Simulation summary

An O atom (bonded to 2 In and 2 Ga; 3.45 Å from the defect) at an O vacancy (charge +2; the missing O was bonded to 3 In and 1 Zn; nearest metals In at 2.2 Å, In at 2.4 Å, Zn at 2.5 Å, In at 2.5 Å and Zn at 3.1 Å) in amorphous InGaZnO<sub>4</sub> (a-InGaZnO<sub>4</sub>) was studied in DFT (r2SCAN) (remark: such values missed their lab check; a learned potential made the glass), where its quadrupole coupling C_Q of ¹⁷O equals -1.97 MHz and its field-gradient asymmetry η equals 0.73.